{"compound": "hafnium titanate", "space_group": "I-4m2, #119", "system": "N_O (next to 1 Hf and 2 Ti), 1-in-20 replacement", "method": "GGA-PBE", "a [Å]": 3.927, "c-axis lattice parameter [Å]": 10.16, "average bond length at the dopant site (3 nearest neighbors) [Å]": 2.096, "atomic volume change ΔΩ/Ω_0 [%]": 0.426}
{"compound": "Ge3Si5", "space_group": "P-43m, #215", "system": "N_Si (next to 3 Ge and 1 Si), 1-in-20 replacement", "method": "GGA-PBEsol", "a [Å]": 5.450, "average bond length at the dopant site (4 nearest neighbors) [Å]": 2.072, "atomic volume change ΔΩ/Ω_0 [%]": -3.260}